| Crystal | System | Functional | Remark | Result |
|---|---|---|---|---|
| hydroxylated α-Al$_{2}$O$_{3}$(0001) with a bridging OH density of 15.3 nm⁻² | band of the O-H stretch of hydrogen-bonded OH bonded to two Al (one mode per cell) at the reacting site before the step Ru(chd)(CO)3 → Ru(chd)(CO)2* + CO (chd = 1,3-cyclohexadiene), 1.4 nm² per periodic cell | r²SCAN+rVV10 | not checked against measurements | out-of-plane IR intensity per cell 0.3 km/mol |
| post-reactive complex in the gas-phase abstraction reaction of ZrF$_{4}$ with SiCl$_{3}$ to give ZrF$_{3}$ and SiCl$_{3}$F | calculated as a doublet | ωB97M-V//ωB97X-D3(BJ) | not checked against measurements | enthalpy at 298 K with respect to the infinitely separated reactants -22.5 kJ/mol |